First-principles data

Crystal & Symmetry & Functional & Energy of formation [eV/atom] \\
\hline
hexagonal Nb₅S₈ & P6₃/mmc & r²SCAN & -1.3 \\
Sc2CuAl3 & P63/mmc & r²SCAN & -0.5 \\
orthorhombic In₂TeS₂ & Cmc2₁ & r2SCAN+rVV10 & -0.6 \\
rhombohedral Rb₂TiTeO₆ & R3 & r²SCAN & -2.1 \\